crystal; space group; case; theory; remark; conduction-band effective mass [m₀]
LiScAs2O7; C2; -2.4% uniaxial strain along [100]; DFT-PBEsol; -; 0.58
Li₂H₆SeSO₁₀; P1; (010) plane strained biaxially by +1.6%, remaining dimensions unchanged; r2SCAN+D3(BJ)-ATM; doubtful: this method may have relaxed the cell to another structure than the given one; 0.83
K3Sb; P63/mmc; at 4 GPa; DFT-r2SCAN; -; 0.21
InYO₃; R3c; -; DFT-PBE; -; 0.39
NbBiSr₂O₆; Pmm2; -; DFT (LDA); -; 1.61
InScN2; P3m1; -; BLYP; -; 0.21
AgLi₄Cl₅; R-3m; +1% [11-20] uniaxial strain; DFT (LDA); -; 0.63
SnSi₂C₃; P6₃mc; -; GLLB-SC; -; 0.65
HfSi₂GeO₈; P-1; -; DFT-PBEsol; -; 0.47
TiSi₄C₅; I-4m2; -; DFT-PBEsol; doubtful; 1.43
AlInSc₂N₄; P2/m; +0.75% [001] uniaxial strain; DFT (LDA); -; 0.50
Ga5AlN6; P31m; -; DFT-PBE; -; 0.19